Computed values

With LDA, we obtain for RuIr (space group Pm-3m, cubic) (at the lattice parameters of RuAl) a magnetic moment of 0.00 μB per atom.
Calculations on Fe2Al (space group Cmmm) with PBE yield a magnetic moment of 0.00 μB per atom.
Calculations on Sr$_2$TiRuO$_6$ (space group P4/mbm, tetragonal) (+2% biaxial strain parallel to (001)) with r2SCAN yield a magnetic moment of 0.20 μB per atom.
With SCAN, we obtain for YbReMnSb$_2$ (space group P3m1, trigonal) (+1.5% strain applied along the [0001] axis) (remark: doubtful; 4f moments left out) a magnetic moment of 0.53 μB per atom.
With PBEsol, we obtain for MnNiH$_4$ (space group P4/mmm, tetragonal) (remark: doubtful: a reported test of magnetic order or of stability may not show what is said of it) a magnetic moment of 0.44 μB per atom.
Calculations on Sr$_2$Co$_2$Zn$_5$F$_{18}$ (space group P-1, triclinic) with r2SCAN yield a magnetic moment of 0.00 μB per atom.
Calculations on MnPtSn (space group P42/mmc) with revTPSS yield a magnetic moment of 1.46 μB per atom. In the lab, MnPtSn (C1b, F-43m) shows a saturation moment per atom of 1.17 μB.
Calculations on MgMnSe$_2$ (space group P-4m2, tetragonal) with r²SCAN+rVV10 yield a magnetic moment of 0.00 μB per atom.
With PBEsol, we obtain for TbCuIn (space group P-62m, hexagonal) ((0001) biaxial strain, ε$_∥$ = -2.25%, ε$_⊥$ = 0) a magnetic moment of 2.04 μB per atom.
Calculations on a sheet of VCrCl$_6$ (uniaxial strain ε$_{yy}$ = -0.5%, y in-plane and ⊥ shortest lattice vector) with r2SCAN yield a magnetic moment of 0.62 μB per atom.
Calculations on Cs$_2$VO$_3$F (space group Pnma, orthorhombic) with PBE+U yield a magnetic moment of 0.00 μB per atom.
Calculations on Mn$_3$Co$_3$AsP$_2$ (space group P-62m, hexagonal) (+2.25% [1-100]/[11-20] shear strain) with PBE yield a magnetic moment of 1.02 μB per atom.